Calculated properties

Formula, Symmetry, Theory, Result
C4H12F3FeN2O4S, P-1, r2SCAN+rVV10, gap slope with pressure 20.1 meV/GPa; computed gap slope with log volume -0.58 eV; computed least direct gap slope with log volume -0.59 eV; log moment slope with log volume 0.01; hydrostatic bulk modulus 28.6 GPa
Sn2Cu2Ca3P4, P-3m1, r2SCAN+rVV10, field gradient Vzz (Cu) 11.6 ×10²¹ V/m²; field gradient's asymmetry (Cu) 0.00; quadrupole coupling size (Cu) 61.6 MHz; highest NQR line (Cu) 30.8 MHz; field gradient Vzz (Sn) -9.62 ×10²¹ V/m²; field gradient's asymmetry (Sn) 0.00